DFT-PBEsol run on NbN [P-62m, no. 189] finished: density of electronic states g(E) within roughly 0.2 eV on either side of the Fermi level = 0.144 states/eV per atom
DFT (LDA) run on Sn2SiGe3 [P3m1, no. 156] finished: density of electronic states g(E) within roughly 0.2 eV on either side of the Fermi level = 0.063 states/eV per atom
DFT-PBEsol run on Mn4Sn2CN [P-3m1, no. 164] finished: density of electronic states g(E) within roughly 0.2 eV on either side of the Fermi level = 0.801 states/eV per atom, spin polarization near E_F = -54.15 %, largest local magnetic moment (spin contribution) = 1.767 Bohr magnetons
WC run on ScRuFe2O6 [R3] finished: density of electronic states g(E) within roughly 0.2 eV on either side of the Fermi level = 0.381 states/eV per atom, spin polarization near E_F = -78.01 %, largest local magnetic moment (spin contribution) = 3.566 Bohr magnetons
DFT (LDA) run on MnFeNi2 [Pmmm, no. 47] (remark: not the ground state) finished: density of electronic states g(E) within roughly 0.2 eV on either side of the Fermi level = 1.274 states/eV per atom, ⟨v_F⟩ = 2.382 10⁵ m/s, spin polarization near E_F = 33.73 %, largest local magnetic moment (spin contribution) = 2.477 Bohr magnetons
r2SCAN+rVV10 run on MoReSe4 [P-6m2] finished: density of electronic states g(E) within roughly 0.2 eV on either side of the Fermi level = 0.540 states/eV per atom
WC run on HfTaSi [Amm2], +3% uniaxial strain along [010] finished: density of electronic states g(E) within roughly 0.2 eV on either side of the Fermi level = 0.734 states/eV per atom
DFT-PBEsol run on rutile IrO2, external pressure of 2 GPa finished: density of electronic states g(E) within roughly 0.2 eV on either side of the Fermi level = 0.471 states/eV per atom, directionally averaged bare plasma frequency = 3.950 eV, bare in-plane plasma frequency ω_p,ab = 4.254 eV, c-axis Drude plasma frequency = 3.257 eV, orientation-averaged ρλ product = 11.79 10⁻¹⁶ Ω m², resistivity–mean free path product in the basal plane = 10.57 10⁻¹⁶ Ω m²